Calculated properties

Task: estimate the r2SCAN ΔSCF on r2SCAN+rVV10 geometries result for an F atom (in F3Si; bonded to Si, and to Hf of the surface) of reacted SiF4 (split into F3Si (on Hf and O) and F (on Hf)) on bare ($\bar{1}$11) surface of monoclinic HfO$_{2}$ (coverage 0.76 per nm²) (remark: not checked against measurements; other products may be lower).
Answer: F 1s CLS vs. Si-bonded F in gas-phase SiF$_{4}$ -1.52 eV, initial-state term of ΔE$_{B}$(F 1s) relative to F attached to Si in SiF$_{4}$ gas 0.41 eV and final-state term of ΔBE(F 1s) vs. gas-phase SiF$_{4}$ (reference F bonded to Si) -1.93 eV